Simulation summary

[rev-vdW-DF2] clean Al(111) single-crystal surface, ordered monolayer of the thiol C10H5F17S (R-SH → RS* + ½ H2, R = 1H,1H,2H,2H-perfluorodecyl) (remark: this kind of calculation missed its lab check): packing density with the lowest energy per molecule (out of 2.42, 2.9 and 3.63) = 2.42 molecules/nm²
[rev-vdW-DF2] bare Rh(111), ordered monolayer of the sulfonic acid C6H6O3S (R-SO3H → RSO3* + ½ H2, R = phenyl) (remark: this kind of calculation missed its lab check): packing density with the lowest energy per molecule (out of 3.22, 4.02 and 4.6) = 4.02 molecules/nm²
[rev-vdW-DF2] bare rutile SnO2(110), ordered monolayer of the carboxylic acid C5H10O2 (R-COOH → RCOO* + H*, R = butyl, H* on a surface anion) (remark: this kind of calculation missed its lab check; sensitive to the slab's thickness; at one density or more, not every molecule is bonded to the surface; at one density or more, protons moved, so the layer isn't quite the equation's product): packing density with the lowest energy per molecule (out of 2.33, 3.11 and 4.66) = 2.33 molecules/nm²